[r2SCAN+rVV10] CaB2GeO6 [R-3, no. 148]: average electron effective mass = 1.28 m₀
[DFT (PBEsol)] Mg6TiO8 [Fm-3m, no. 225] (remark: doubtful): average electron effective mass = 2.73 m₀